Ni5GaSe2 (I4/mmm, #139) was studied in rVV10, where its average volume per atom equals 15.2 A^3/atom.
Neutral Al on the Rh site in BaRhAl6 (P4/mmm, #123) (supercell size: 32 atoms) was studied in DFT-r2SCAN, where its mean outward relaxation of the nearest neighbours around the defect equals 0.155 angstrom and its largest displacement magnitude among host-lattice atoms equals 0.156 angstrom.
Hf on the Nb site in NbMo3 (P4/mmm, #123) (1 of 8 replaced) was studied in TM (remark: doubtful: it includes the strain energy of another functional's geometry), where its energy of substitution equals 0.17 eV.
A (110)-oriented surface of Cs5HF4 (I4/m, #87) (6.7 Å thick layer) was studied in DFT-HSE06, where its calculated VBM–CBM gap equals 3.25 eV.
A neutral Si vacancy in ScFeSi (P4/nmm) (24-atom cell, from the pure elements) was studied in DFT-PBEsol, where its E_f equals 4.03 eV.
Within DFT-PBEsol, the neutral Yb vacancy in YbCd2Sb2 (P-3m1, #164) (supercell size: 30 atoms) is found to have a density of electronic states g(E) within roughly 0.4 eV on either side of the Fermi level of 0.248 states/eV per atom.
Within DFT-r2SCAN, Ba3As2Sb (P-62m) is found to have a formation energy from the elements of -1.26 eV/atom.
Within DFT-HSE06, low-temperature triclinic IrTe2 (remark: doubtful: it includes the strain energy of another functional's geometry) is found to have a formation energy from the elements of -0.40 eV/atom.
In on the Cd site (site 1 of 3) in Mg3Cd3Se2Te4 (P3m1, #156) (1 of 9 replaced) was studied in DFT-HSE06 (remark: doubtful: it includes the strain energy of another functional's geometry), where its energy of substitution equals 1.31 eV.
Within DFT-HSE06, a (010)-oriented surface of Cu2SiSe3 (Cc, #9) (17.4 Å thick layer) is found to have a valence band maximum below the vacuum level of 5.74 eV.
A (110)-oriented surface of PtPdCu2 (Fm-3m, #225) (10.5 Å thick layer) was studied in MGGAC, where its density of electronic states g(E) within roughly 0.2 eV on either side of the Fermi level equals 1.188 states/eV per atom.
Within DFT-PBEsol, BaZnAl3 (I-4m2, #119) (remark: without LO-TO splitting) is found to have a maximum zone-center phonon frequency (no LO-TO splitting) of 311 cm⁻¹.